Task: estimate the HISS result for a (110) slab of RhRu4Sc5 (P4/mmm) (d_slab = 9.0 Å) (remark: doubtful: it includes the strain energy of another functional's geometry).
Answer: γ_surf 2.1 J m-2

Q: What does DD-PBE0 give for a neutral O vacancy (next to 1 Ti and 1 Zr) in Ba2ZrTiO6 (P4mm) (30-atom cell)?
A: The calculated HOMO-LUMO energy gap ΔEHL is 0.000 eV and the largest atomic spin magnetic moment is 0.245 μB.

Q: What does r²SCAN give for substitutional O on the F site (O_F) in Sr3SeF3 (R-3) (1 in every 12 substituted)?
A: The a-axis lattice constant is 7.249 Å, the unit-cell edge length c is 21.32 Å, the mean dopant–neighbour distance over the 4 closest atoms is 2.400 Å and the relative variation of the volume per atom is 0.156 %.

Task: estimate the MACE-MPA-0 (machine-learned potential) result for TaNb2Mo2W6 (Cm).
Answer: highest Gamma-point phonon wavenumber of the calculated cell 258.2 cm-1 and energy of mixing ΔE_mix (reference states: TaNb2W8 and TaNb2Mo8, both in space group C2/m) -4.221 meV per atom